Simulation summary

cyclo[CH(SiH3)CHCHCHCH] adsorbed on Si-terminated C49-TiSi2(021) (axes a < c < b); rev-vdW-DF2; shortest Si(adsorbate)–Si(surface) bond length: 2.62 Å; closest Si(ads)–Ti(surf) contact: 2.77 Å; closest H(ads)–Ti(surf) contact: 1.87 Å; closest C(ads)–Si(surf) contact: 1.94 Å; longest Si-H bond length in the adsorbate: 1.67 Å; intramolecular Si–C bond length of the adsorbed species: 1.95 Å
SiCl2I2 adsorbed on tetragonal MoSi2(110) with mixed Mo/Si termination; rev-vdW-DF2; shortest Si(adsorbate)–Si(surface) bond length: 2.55 Å; closest Cl(ads)–Mo(surf) contact: 2.56 Å; closest I(ads)–Mo(surf) contact: 2.83 Å; longest Cl-Si bond length in the adsorbate: 2.31 Å; intramolecular Si–I bond length of the adsorbed species: 2.75 Å